[rev-vdW-DF2//r2SCAN+rVV10] Br-adsorbed Nb(110) (θ = 6.5 Br/nm², initially adsorbate-free surface), removal of one surface atom as Nb(g), cell area 0.92 nm² (remark: not checked against measurements; an upper bound): E_removal (easiest site found, any ligands from the surface) = 8.68 eV
[r2SCAN meta-GGA] ZrB2 (zirconium boride) in P6/mmm, V_Zr–F complex, F coordinated by 1 B (remark: not checked against measurements): vacancy trapping energy of interstitial fluorine neglecting zero-point energy (positive when trapping is favorable) = 3.06 eV, interstitial F–vacancy binding energy including zero-point energy (positive = attractive) = 3.09 eV
[HSE06 ΔSCF on r2SCAN+rVV10 geometries] clean 4H-SiC(11-20) surface, C atom (in C5H7O2; bonded to 3 H and C; one of 2 alike) of reacted acetylacetone (enol) (split into C5H7O2 (on C and Si) and H (on C)), adsorption density 0.93 nm⁻² (remark: other products may be lower): C 1s BE (vs. E_vac of the adsorbate-free surface, one-point calibration to experiment) = 289.94 eV, C 1s binding energy shift relative to the substrate peak = 2.04 eV
[PBEsol ΔSCF on HSE06 geometries] Al2O3 on Al0.25Ga0.75N(0001), Ga atom (bonded to 3 N at 1.93 to 1.95 Å and 1 O at 1.94 Å; bonded to the added O; 1.6 Å into the Al0.25Ga0.75N from the interface at the N face (000-1) of Al0.25Ga0.75N) at an N dangling bond (backed by two Ga and one Al) with O in place of the N (charge 0; 1.2 Å into the Al0.25Ga0.75N from the interface at the N face (000-1) of Al0.25Ga0.75N) in a stack (remark: atoms' shifts narrowly missed their lab check; one small model of the interface; the glass has partly ordered): Ga 2p core-level shift relative to the same atom in the defect-free structure = 0.23 eV, initial-state contribution to the Ga 2p core-level shift relative to the same atom without the defect = 0.13 eV, final-state relaxation contribution to the Ga 2p BE shift vs. the same atom with no defect = 0.10 eV
[r2SCAN on r2SCAN+rVV10 geometries] freestanding Hf0.5Zr0.5O2 membrane with (-111) faces and 6 cation layers, derived from the monoclinic P21/c polymorph, Hf and Zr in alternate planes, with 2 H2O taken up on each face, doped with 1 Ge for Hf per 44 Å² cell, dopants in the second cation layer at the face with the higher vacuum level before doping (remark: not checked against measurements): energy to incorporate germanium from rutile-structured GeO2 while expelling monoclinic HfO2 = 0.991 eV per Ge
[HSE06 on r2SCAN+rVV10 geometries] antiparallel bilayer of H-WTe2 on HfS2 in AbC BaB stacking, stacking notation starts at the bottom, capitals mark anions, common in-plane lattice imposed on the layers (remark: not checked against measurements; rough, as the gap is nearly or fully closed): theoretical bandgap = 0.03 eV
[LAK on r2SCAN geometries] a-InGaZnO4 (low density, 4.75 g/cc), Zn atom (bonded to 4 O; 3.42 Å from the defect) at an O vacancy holding one H (charge -1; as H on metal; the missing O was bonded to 2 In, 1 Ga and 1 Zn; nearest metals In at 1.7 Å, Ga at 2.0 Å, In at 2.4 Å, Zn at 2.7 Å and Zn at 3.4 Å) (remark: such values missed their lab check; a learned potential made the glass; it may ionize in a larger cell; metals trap two of the electrons, and in HSE06 such forms are almost never as stable as charge +1): QCC C_Q for Zn-67 = -29.7 MHz
[G0W0@ωB97X-D3(BJ)//ωB97X-D3(BJ)] gaseous Mg(NH2)(NEt2), name: amido(diethylamido)magnesium (remark: not checked against measurements): ionization energy of occupied level 8, counted from the highest, degenerate levels grouped = 13.2 eV, ionization energy of occupied level 9, counted from the highest, degenerate levels grouped = 13.9 eV, ionization energy of occupied level 10, counted from the highest, degenerate levels grouped = 14.5 eV, ionization energy of occupied level 11, counted from the highest, degenerate levels grouped = 15.1 eV, ionization energy of occupied level 12, counted from the highest, degenerate levels grouped = 15.2 eV, ionization energy of occupied level 13, counted from the highest, degenerate levels grouped = 15.7 eV
[DFT (PBEsol)] Nb_6 on clean GaN(10-10), lowest-energy geometry found, no chemical reaction with the support (remark: the same calculation in r2SCAN+rVV10 missed its lab check; a larger cell may hold a lower, longer shape; rests on an intact structure that is metastable against reacting with the surface; the program warned about an electronic state; the flat form isn't level): per-atom atomization energy of the supported cluster, to free atoms and the bare surface = 6.17 eV
[B3LYP-D4/C-PCM] the first transition state in the aqueous cleavage of the Si-N bond of Si(NH2)F2-N(SiH3)2 (a cluster model of silicon nitride) by OH⁻ with N(CH3)4⁺, 3 further explicit waters, etchant at 1 mol/L, its parts already together, associative path; at this point: Si-O forms and H transfer: Si–N distance to the leaving group = 1.708 Å, imaginary frequency magnitude = 35 1/cm, d(Si–O) of the forming bond = 2.927 Å, angle between the forming bond and the leaving-group bond = 80 deg
[ωB97M-V//ωB97X-D3(BJ)] gas-phase protolysis Al(CH3CH(CH3)O)(CH3)2 + CH3CH2OH → Al(CH3CH2O)(CH3)2 + CH3CH(CH3)OH (remark: this method missed its lab check on activation energies; the saddle lies below the separated products): enthalpy barrier at 298 K with respect to the free reactants on the singlet potential energy surface = -66.2 kJ mol⁻¹
[PBEsol ΔSCF on r2SCAN+rVV10 geometries] bare Si(111), with adatoms and rest atoms (2×2), surface Si atom (bonded to 3 Si, and to F of the adsorbate; 0.3 Å above the adsorbate-free surface's top heavy atom) beside reacted HF (split into F (on Si) and H (on Si)), coverage 0.65 per nm² (remark: the real surface's full reconstruction is left out; other products may be lower): Si 2p3/2 BE (vs. E_vac of the adsorbate-free surface, one-point calibration to experiment) = 105.59 eV, Si 2p3/2 binding energy shift relative to the substrate peak = 1.36 eV